Compound & Symmetry & Case & Method & Half the trace of the surface stress tensor (tensile positive) [N/m] \\
\hline
LaCuSi & P63/mmc & (10-10) surface, ending in half a plane of La over CuSi & r2SCAN & 0.0 \\
LaScGa2Al2 & P-3m1 & (10-11) surface, ending in half a plane of Sc over Ga & r2SCAN & 0.8 \\
TmRuB2 & Pnma & (100) surface, ending in Tm over 2 B & r2SCAN & 3.2 \\
Fe2Ga3 & P-3m1 & (10-10) surface, ending in half a plane of Ga over FeGa & r2SCAN & 1.1 \\
tetragonal YFeRh$_4$Ga$_2$ & P4/mmm & (112) face, 2 Rh termination above YFeGa$_2$ & r2SCAN & 2.9 \\
tetragonal Cd$_3$BeTe$_4$ & I$\bar{4}$2m & (001) face, half a layer of Cd termination above 2 Te & r2SCAN+rVV10 & 0.1 \\
hexagonal NbAs & P$\bar{6}$m2 & (0001) face, half a layer of As termination above Nb & r2SCAN & 3.0 \\
monoclinic MgGa$_2$S$_4$ & C2/c & (100) face, S termination above half a layer of S, S, Ga, 2 Ga, half a layer of S and 2 S & r2SCAN & 0.2 \\
monoclinic Ba$_2$SiP$_2$ & P2$_1$/c & (011) face, Ba termination above BaP & r2SCAN+rVV10 & 0.4 \\
cubic La$_3$Ga & Pm$\bar{3}$m & (110) face, half a layer of La termination above LaGa & r2SCAN & 1.4 \\
cubic V$_3$Sn & Pm$\bar{3}$n & (111) face, half a layer of Sn termination above 3 V & r2SCAN & 1.2 \\
cubic Ba$_3$AlO & Pm$\bar{3}$m & (100) face, half a layer of Ba$_2$O termination above BaAl & r2SCAN+rVV10 & 0.9 \\
orthorhombic CuGeO3 & Pmma & (001) surface, ending in O over Ge and 2 O & r2SCAN+rVV10 & 0.2 \\
cubic ScCo & Pm$\bar{3}$m & (100) face, half a layer of Co termination above Sc & r2SCAN & 0.0 \\
tetragonal Mo$_3$P & I$\bar{4}$2m & (110) face, Mo termination above 2 Mo & r2SCAN & 0.2 \\
tetragonal Y$_2$FeCoSi$_2$ & P$\bar{4}$m2 & (001) face, Y termination above Si & r2SCAN & 1.2 \\